Computed values

With optB86b-vdW, we obtain for Pd<sub>2</sub>Ni<sub>12</sub>Ge<sub>7</sub> (P-6, No. 174) an average DOS within approximately ±0.4 eV of the Fermi level of 0.439 states/eV per atom. Calculations on an Y<sub>i</sub><sup>0</sup> center in Y<sub>8</sub>CN<sub>3</sub> (R-3m, No. 166) (periodic cell with 48 atoms) with HSE06 yield an average DOS within approximately ±0.4 eV of the Fermi level of 0.484 states/eV per atom. With PBEsol, we obtain for an Ir<sub>Co</sub><sup>0</sup> center in IrCo (I4<sub>1</sub>/amd, No. 141) (periodic cell with 36 atoms) an average DOS within approximately ±0.4 eV of the Fermi level of 1.245 states/eV per atom, a spin polarisation in the vicinity of the Fermi level of -12.92 %, a net μ<sub>spin</sub> per cell of 13.8 Bohr magnetons and a highest spin moment of any atom of 1.069 Bohr magnetons. Calculations on a Va<sub>Ge</sub><sup>0</sup> center in Fe<sub>4</sub>CoGe<sub>2</sub> (R-3m, No. 166) (periodic cell with 28 atoms) with HSE06 yield an average DOS within approximately ±0.4 eV of the Fermi level of 0.302 states/eV per atom, a spin polarisation in the vicinity of the Fermi level of -25.95 % and a highest spin moment of any atom of 3.154 Bohr magnetons.